{"compound": "Al2Ta3Sc3N2", "space_group": "Amm2, No. 38", "method": "DFT (PBEsol)", "longest distance from N to its first shell of neighbours [Å]": 2.230}
{"compound": "GaAl2YN4", "space_group": "Cmmm, No. 65", "system": "(010) biaxial strain, ε = +3%", "method": "DFT (PBE)", "longest distance from N to its first shell of neighbours [Å]": 2.325, "strain normal to the (010) plane [%]": -2.906}
{"compound": "GeSi5N8", "space_group": "Pm, No. 6", "system": "[100] axis strained uniaxially by +1%", "method": "DFT (PBE)", "longest distance from N to its first shell of neighbours [Å]": 1.851, "mean transverse strain [%]": -0.265}
{"compound": "SnGe3Si2N8", "space_group": "Pm", "system": "-1.5% uniaxial strain along [100]", "method": "DFT (PBE)", "remark": "doubtful: the result may have an error that comes from the set-up or the analysis", "longest distance from N to its first shell of neighbours [Å]": 2.010}
{"compound": "TiZrHf2N4", "space_group": "Pmm2, No. 25", "system": "(001) biaxial strain, ε = -1%", "method": "DFT (PBE)", "longest distance from N to its first shell of neighbours [Å]": 2.310, "strain normal to the (001) plane [%]": 0.702}
{"compound": "GeSn2N4", "space_group": "P2_1/m, No. 11", "system": "[001] axis strained uniaxially by +2%", "method": "DFT (PBEsol)", "longest distance from N to its first shell of neighbours [Å]": 2.069, "mean transverse strain [%]": -0.693}
{"compound": "AlBN2", "space_group": "Pmmn, No. 59", "system": "at a pressure of 6 GPa", "method": "rev-vdW-DF2", "longest distance from N to its first shell of neighbours [Å]": 1.535, "change in volume [%]": -8.733}
{"compound": "Sb3N5", "space_group": "Cmcm, No. 63", "system": "[001] axis strained uniaxially by +1.2%", "method": "DFT (PBEsol)", "longest distance from N to its first shell of neighbours [Å]": 2.267, "mean transverse strain [%]": -0.311}
{"compound": "YSc4N5", "space_group": "C2/m", "system": "+1% biaxial strain in the (001) plane", "method": "r2SCAN meta-GGA", "longest distance from N to its first shell of neighbours [Å]": 2.377, "strain normal to the (001) plane [%]": -0.485}
{"compound": "AlSc5N6", "space_group": "C2/m, No. 12", "system": "(001) biaxial strain, ε = -0.5%", "method": "DFT (PBEsol)", "longest distance from N to its first shell of neighbours [Å]": 2.249, "strain normal to the (001) plane [%]": 0.314}
{"compound": "Al2AsN", "space_group": "Cm, No. 8", "system": "(010) biaxial strain, ε = -1%", "method": "r2SCAN meta-GGA", "longest distance from N to its first shell of neighbours [Å]": 2.050, "strain normal to the (010) plane [%]": 0.669}
{"compound": "BN", "space_group": "Fmm2, No. 42", "system": "(010) biaxial strain, ε = +3%", "method": "rev-vdW-DF2", "longest distance from N to its first shell of neighbours [Å]": 1.494, "strain normal to the (010) plane [%]": 0.151}